Calculations on the Zn interstitial at the a-SiO2/a-InGaZnO4 interface, structural model 2 (3.9 Å into the amorphous SiO2 from interface 2, bonded to 3 O at charge +2, unbonded at charge 0) with HISS (remark: one site in one model; shallow levels aren't counted; its depth differs with its charge) yield a charge state stable throughout the band gap of amorphous InGaZnO4 of 2 e.